First-principles data

Al₃GaN₄ (P6₃mc, No. 186); DFT-PBEsol; volume: 10.7 Å³ per atom
As₂SSe₂ (Cm, No. 8), 2D form, 1 layer; PBE+D3(BJ); cleavage energy: 0.47 J/m²